Simulation summary

HSEsol gives a (1 1 0)-oriented surface of V2Cr2GaSe8 (space group Imm2, #44) (10.1 Å slab) a magnetic moment of 0.69 μB per atom. r2SCAN+rVV10 gives substitutional Nb on the Sr site in SrAl4O7 (space group C2/c, #15) (1/4 substitution) a net spin moment of the cell of 3 μB and a largest spin moment on one atom of 1.769 μB.